Computed values

- potassium hexafluoroosmate(V) in R$\bar{3}$, (11$\bar{2}$0) surface plane, slab thickness = 3.8 Å: optPBE-vdW electron affinity 6.01 eV
- Zr4PdAu in P4/mmm, neutral Pd vacancy, 24-atom cell: HISS density of states within about 0.4 eV of the Fermi level 0.526 states/eV per atom